According to PBEsol, orthorhombic ordered Ge0.25Si0.75O2 [Fmm2] (at 6 GPa) has an average volume per atom of 18 Å³ per atom.
At the PBEsol level, LiLaIn6 [P4/mmm] (+2% uniaxial strain along [110]) (remark: doubtful: the k-mesh, or the interpolation on it, may be too coarse) shows an average volume per atom of 24 Å³ per atom.